Computed values

r2SCAN predicts that c-BN:C (F-43m) with C_B on 1.56% of B sites, 1.3×10²¹ cm⁻³ (periodic array of neutral dopants, at the undoped r2SCAN lattice, site symmetry 3m, no spin-orbit coupling) (remark: not checked against measurements) has a calculated VBM-referenced mean energy of the in-gap impurity band (IB) for minority spin of 0.08 eV, a calculated minority-spin in-gap impurity band minimum (energy above the VBM) of -0.15 eV, a calculated top of the spin-down (minority) in-gap impurity band, referenced to the valence band top of 0.35 eV, a minority-spin (↓) in-gap IB filling of 100 %, a proportion of the impurity-induced minority-spin gap states residing on carbon of 4 % and a proportion of the impurity-induced minority-spin gap states on the carbon atom's nearest neighbours of 39 %.
LAK on r²SCAN geometries gives the P-4m2 phase of InAlP₂ with germanium substituted for 6.25% of its indium atoms (6.8×10²⁰ dopants per cm³) (ordered alloy, periodic array of neutral dopants, at the undoped r2SCAN lattice, no spin-orbit coupling) (remark: not checked against measurements) a calculated VBM-referenced mean energy of the in-gap impurity band (IB) for minority spin of 2.26 eV, a calculated minority-spin in-gap impurity band minimum (energy above the VBM) of 2.08 eV, a calculated top of the spin-down (minority) in-gap impurity band, referenced to the valence band top of 2.35 eV, a minority-spin (↓) in-gap IB filling of 0.0 %, a proportion of the impurity-induced minority-spin gap states residing on germanium of 26 % and a proportion of the impurity-induced minority-spin gap states on the germanium atom's nearest neighbours of 37 %.
TASK on r²SCAN geometries gives InP (F-43m) at 6.25% Pb occupancy of the In site (1.2×10²¹ Pb atoms per cm³) (periodic array of neutral dopants, at the undoped r2SCAN+rVV10 lattice, no spin-orbit coupling) (remark: not checked against measurements; its carriers are neither clearly free nor bound) a calculated VBM-referenced mean energy of the in-gap impurity band (IB) for minority spin of 1.57 eV, a calculated minority-spin in-gap impurity band minimum (energy above the VBM) of 1.22 eV, a calculated top of the spin-down (minority) in-gap impurity band, referenced to the valence band top of 1.66 eV, a minority-spin (↓) in-gap IB filling of 2 %, a proportion of the impurity-induced minority-spin gap states residing on lead of 28 % and a proportion of the impurity-induced minority-spin gap states on the lead atom's nearest neighbours of 49 %.
LAK on r²SCAN geometries predicts that Ge-substituted AlSb (F-43m, 3.12% Ge occupancy on the Al site, 5.4×10²⁰ cm⁻³) (periodic array of neutral dopants, at the undoped r2SCAN+rVV10 lattice, no spin-orbit coupling) (remark: not checked against measurements) has a calculated VBM-referenced mean energy of the in-gap impurity band (IB) for minority spin of 1.50 eV, a calculated minority-spin in-gap impurity band minimum (energy above the VBM) of 1.14 eV, a calculated top of the spin-down (minority) in-gap impurity band, referenced to the valence band top of 1.62 eV, a minority-spin (↓) in-gap IB filling of 5 %, a proportion of the impurity-induced minority-spin gap states residing on germanium of 20 % and a proportion of the impurity-induced minority-spin gap states on the germanium atom's nearest neighbours of 47 %.
TASK on r²SCAN geometries gives the P-4m2 phase of InAlP₂ with germanium substituted for 6.25% of its aluminum atoms (6.8×10²⁰ dopants per cm³) (ordered alloy, periodic array of neutral dopants, at the undoped r2SCAN lattice, no spin-orbit coupling) (remark: not checked against measurements) a calculated VBM-referenced mean energy of the in-gap impurity band (IB) for minority spin of 2.30 eV, a calculated minority-spin in-gap impurity band minimum (energy above the VBM) of 2.15 eV, a calculated top of the spin-down (minority) in-gap impurity band, referenced to the valence band top of 2.38 eV, a minority-spin (↓) in-gap IB filling of 0.0 %, a proportion of the impurity-induced minority-spin gap states residing on germanium of 30 % and a proportion of the impurity-induced minority-spin gap states on the germanium atom's nearest neighbours of 43 %.